Simulation summary

compound & symmetry & case & functional & remark & result \\
\hline
LaCdIn & P63mc & - & PET-MAD-S 1.6 (machine-learned potential) & without LO-TO splitting & top zone-centre optical mode 148 1/cm \\
RbCdBiBr$_{6}$ & P312 & on the lattice of CsCdBiBr6 & PET-OMAD-S (machine-learned potential) & - & C44 2.84 GPa; Hill-averaged Poisson ratio 0.314; longitudinal wave speed c$_{L}$ in a polycrystal 1.870 km/s; shear sound speed (polycrystalline) 0.974 km/s; θ$_{D}$^el 94.50 K \\
ordered Sn$_{0.5}$Ge$_{0.5}$O$_{2}$ & I4$_{1}$/amd & - & GGA-PBEsol & - & G$_{H}$ 74.94 GPa; E$_{Hill}$ 198.5 GPa; C11 321.2 GPa; C12 75.57 GPa; C13 131.5 GPa \\
Mo$_{2}$CrN & P6$_{3}$/mmc & - & SevenNet-0 (machine-learned potential) & - & bulk modulus B$_{0}$ 269 GPa \\
n-butane (C$_{4}$H$_{10}$) & - & at 4 GPa & HSE06+D3 & - & volume 6 Å^3/atom \\
Co$_{3}$Zn$_{2}$Sn & P$\bar{3}$m1 & - & HSE06 hybrid DFT & - & density of states within about 0.2 eV of the Fermi energy 0.217 states/eV per atom \\
PdCoO$_{2}$ delafossite & - & +3% shear strain between [1-100] and [0001] & PET-OMAD-S (machine-learned potential) & - & E$_{strain}$ 1.521 meV/atom; tangential stress 1.660 GPa \\
NbMoCr$_{3}$C$_{2}$ & Cm & -2% uniaxial strain along [001] & PET-MAD-S 1.6 (machine-learned potential) & - & volume 11 Å^3/atom \\